Simulation summary

Within r2SCAN on r2SCAN+rVV10 geometries, a free-standing (-111) film of 6 cation layers cut from monoclinic (P21/c) ZrO2 (bare, doped with 2 Gd for Zr and 1 O vacancy per 44 Å² cell, dopants in the second cation layer) (remark: the same calculation in r2SCAN+rVV10 missed its lab check; includes a move of the O vacancy to the surface) is found to have an E_seg relative to the slab center (negative favors segregation) of -0.502 eV per Gd.